Simulation summary

## HfPtSi$_{2}$ in #31, (010)-oriented surface, 17.1 Å film
DFT-r2SCAN results
surface energy: 1.85 J/m2

## Ti$_{13}$Ni$_{2}$ in #2, (010)-oriented surface, 12.8 Å film
DFT-PBEsol results
work function: 3.44 eV

## Sc$_{4}$Sb$_{3}$Se in #65, neutral Sb antisite on the Sc site (next to 4 Sb and 2 Se), 32-atom cell, from the pure elements
DFT-HSE06 results
remark: doubtful: it includes the strain energy of another functional's geometry
formation energy: 3.48 eV

## Ca$_{2}$FeIrO$_{6}$ in #12, neutral Fe monovacancy, 40-atom cell
DFT-r2SCAN results
remark: not the ground state
largest spin moment on one atom: 3.978 μB

## K4Ta3NbO12 in Im-3m, neutral Nb-on-Ta antisite, 40-atom cell, from the pure elements
vdW-DF-C09 results
remark: doubtful: it includes the strain energy of another functional's geometry
formation energy: 0.79 eV

## Ca$_{2}$Rh$_{2}$Fe$_{2}$AsP$_{3}$ in #5
SevenNet-l3i5 (machine-learned potential) results
transverse speed of sound in a polycrystal: 2.931 km/s
elastic Debye temperature: 391.5 K

## Hf$_{2}$Ru$_{6}$C in #225, (111)-oriented surface, 4.6 Å film
DFT-r2SCAN results
density of states within about 0.2 eV of the Fermi level: 1.427 states/eV per atom

## SiSe$_{2}$ in #115, two-dimensional crystal, 1 layer
rSCAN results
hole mass (harmonic mean over directions): 0.522 m_e

## Hf$_{2}$ZrTiPd$_{4}$Ge$_{8}$ in #107
vdW-DF2 results
density of states within about 0.4 eV of the Fermi level: 0.567 states/eV per atom

## FeCoNi$_{4}$S$_{8}$ in #119, neutral S antisite on the Ni site, 28-atom cell, from the pure elements
MACE-MPA-0 (machine-learned potential) results
formation energy: 2.33 eV

## CsRbSnI$_{6}$ in #216, Ga dopant on a Sn site, 1 in 4
SOGGA results
substitution energy: 0.73 eV

## MoNi3 in P63/mmc, neutral Mo-on-Ni antisite, 24-atom cell
DFT-HSE06 results
density of states within about 0.4 eV of the Fermi level: 0.529 states/eV per atom

## Sr$_{2}$PdAg in #123
DFT-r2SCAN results
lattice constant a: 3.792 Å
lattice constant c: 7.618 Å

## SrZnO$_{2}$ in #152, (10$\bar{1}$0)-oriented surface, 16.3 Å film
HISS results
remark: doubtful: it includes the strain energy of another functional's geometry
surface energy: 1.02 J/m2

## YScFe$_{2}$CGe$_{2}$ in #8, (010)-oriented surface, 7.7 Å film
HSE03 results
calculated band gap: 0.00 eV

## Ti$_{2}$Pt$_{2}$GaSb in #122
LAK results
remark: doubtful
mean electron effective mass: 0.66 m_e